First-principles data

With a relaxation time of 10 fs in r2SCAN with spin-orbit coupling, we obtain for rhombohedral Ag3Cs3Sb2 (R-3m) (temperature: 600, doping: 20) a peak power factor with electrons at 600 K for 10 fs of 28.1 μW/(cm K²) and a peak power factor with holes at 600 K for 10 fs of 23.8 μW/(cm K²).